PBE+D3(BJ) predicts that an I$_{Te}$ center in CdI2-type titanium ditelluride (site fraction 1/18) has a substitution energy E$_{sub}$ of -0.37 eV.
PBEsol gives a Si$_{Al}$ center in B2 ruthenium aluminide (site fraction 1/16) a substitution energy E$_{sub}$ of -0.63 eV.
PBEsol predicts that a S$_{N}$ center (next to 3 Hf, 1 Ti and 2 Zr) in Hf$_2$ZrTiN$_4$ [No. 2] (site fraction 1/16) has a substitution energy E$_{sub}$ of 2.64 eV.
PBEsol predicts that Ta substituting for W in WMo3C4 [Imm2] (1 in 4) has a substitution energy E$_{sub}$ of -0.12 eV.